Simulation summary

Task: estimate the r2SCAN+rVV10 result for a substitutional P impurity at the Se site (site 5 of 6) in CdMgSe₂ [P3m1] (1 of 24 replaced).
Answer: substitution energy 3.15 eV

Q: What does DFT-PBEsol give for Na₂KCs₃P₃H₃ [R3]?
A: The bulk modulus is 14 GPa.